Calculated properties

With r2SCAN+rVV10, we obtain for matlockite-type BiOI a net spin moment of 0.00 Bohr magnetons per atom.

Calculations on Ag<sub>2</sub>InAlTe<sub>4</sub> [I-4] with r2SCAN yield a net spin moment of 0.00 Bohr magnetons per atom.

Calculations on orthorhombic Ba<sub>2</sub>In<sub>2</sub>O<sub>5</sub> with r2SCANh yield a net spin moment of 0.00 Bohr magnetons per atom.

Calculations on Rb<sub>2</sub>SrHgF<sub>6</sub> [P2<sub>1</sub>/c] with LDA yield a net spin moment of 0.00 Bohr magnetons per atom.

Calculations on Pd<sub>5</sub>Au<sub>2</sub>Bi [I4/mmm] with r2SCAN+rVV10 yield a net spin moment of 0.00 Bohr magnetons per atom.

With r2SCAN, we obtain for stannite-type Cu<sub>2</sub>HgGeS<sub>4</sub> a net spin moment of 0.00 Bohr magnetons per atom.

Calculations on Na3TbCl6 [Pca21] with r2SCAN (remark: 4f moments left out) yield a net spin moment of 0.00 Bohr magnetons per atom.

Calculations on PbTi<sub>2</sub>SnO<sub>6</sub> [P1] with r2SCAN+rVV10 yield a net spin moment of 0.00 Bohr magnetons per atom.